Calculated properties

crystal & case & method & remark & quadrupole coupling C_Q of ¹⁷O [MHz] \\
\hline
underdense amorphous InGaZnO$_4$ of density 4.75 g/cm³ & O atom (bonded to 2 In, 1 Ga and 1 Zn at 1.90 to 2.42 Å), pristine, quenched model 5 & HSE06 on r2SCAN geometries & such values missed their lab check; a learned potential made the glass & -3.28 \\